Simulation summary

When the intermediate in the aqueous cleavage of the Ge-Ge bond of GeH2(GeH3)-GeH3 (a cluster model of germanium) by H3PO4 (3 further explicit waters, etchant at 1 mol/L, direct path with no adduct; at this point: with the bond broken and a new group on the center) is calculated with ωB97M-V/SMD//B3LYP-D4, the IAO partial charge of the central Ge is 0.69 e, the IAO charge q(Ge) of the leaving atom is -0.30 e and the WBI(Ge–O, new bond) is 0.61. When the reaction Al* + 3 F* + Sn(acac)2(g) → Al vacancy + AlF2(acac)(g) + SnF(acac)(g) at a top Al atom (originally bonded to 5 F) on a-AlF3 (1.39 nm² cell) is calculated with RPBE//r2SCAN+rVV10 (remark: r2SCAN+rVV10 missed its lab check on which materials etch; one site of one small amorphous model), the net reaction energy per atom removed is 0.97 eV. We ran rev-vdW-DF2 on Au adatom defect on a suspended 1T-HfS2 monolayer and found that its equilibrium charge state at midgap is 1 e. We ran r2SCAN on the Si DB (back-bond neighbors: 1 Ge, 1 O, 1 Si) near the SiO2/strained Si0.5Ge0.5(001) interface (in-plane lattice constant of Si) (0.7 Å into the Si0.5Ge0.5 from interface 2, total charge 0, reaction: Si-H → bare Si + H in a nearby bond) (remark: one path at one site in one model; only H's modes are counted; the same calculation in HSE06 missed its lab check) and found that its forward-barrier shift from zero-point motion with hydrogen is -0.073 eV, its ZPE correction to the forward barrier (D) is -0.052 eV, its change in reverse barrier height due to zero-point energy, H case is -0.046 eV, its ΔE_ZPE,rev (D) is -0.033 eV, its zero-point energy of the products minus that of the reactants, with hydrogen is -0.027 eV and its change in reaction energy due to zero-point energy, deuterated is -0.019 eV. We ran HSE06-D3(BJ)//r2SCAN+rVV10 on the reaction O-H* + HfBr4 → O-HfBr3* + HBr (first ligand exchange) on α-cristobalite SiO2(101) with 4.9 single Si-OH groups per nm² (1.63 nm² cell) (remark: r2SCAN+rVV10 missed its lab check on barriers; a lower path may exist) and found that its activation barrier from the adsorbed state is 0.67 eV, its transition state energy with respect to the isolated reactants is -0.55 eV, its E_b,rev from an intermediate state is 0.68 eV and its overall reaction barrier, maximum energy rise from any state to a subsequent state, including product desorption is 0.67 eV. We ran rev-vdW-DF2 on an ordered monolayer of the thiol C18H38S (R-SH → RS* + ½ H2, R = octadecyl) on pristine TiN(100) (3.74 molecules per nm², 1 per cell) and found that its number of gauche defects in the chains is 0 per cell, its average number of bonds to the surface is 1 per molecule and its d(S_mol–Ti_surf) is 2.39 Å. When Au_i in A-type La2O3 is calculated with r2SCAN, the nearest-neighbour Au–O distance, charge state +3 is 2.03 Å, the nearest-neighbour Au–O distance, charge state +1 is 2.01 Å and the nearest-neighbour Au–O distance, charge state -1 is 2.70 Å. When Br on O's site in anatase TiO2 (I41/amd) is calculated with r2SCAN with HSE06 band edges (remark: the host's gap is unsure; this method missed its lab check), the trap level E_t − E_v (3+/5+) is 1.11 eV, the trap depth E_c − E_t (3+/5+) is 2.53 eV, the trap level E_t − E_v (+/3+) is 1.46 eV and the trap depth E_c − E_t (+/3+) is 2.17 eV.